Q: What does HSE06 + spin-orbit coupling give for CB electrons in Y₄Hf₃O₁₂ [P-1, No. 2]?
A: The Seebeck coefficient at 300 K and a carrier concentration of 1e+18 cm⁻³ is -524 uV/K, the Seebeck coefficient at 300 K and a carrier concentration of 1e+19 cm⁻³ is -330 uV/K, the Seebeck coefficient at 300 K and a carrier concentration of 1e+20 cm⁻³ is -165 uV/K and the Seebeck coefficient at 300 K and a carrier concentration of 1e+21 cm⁻³ is -60 uV/K.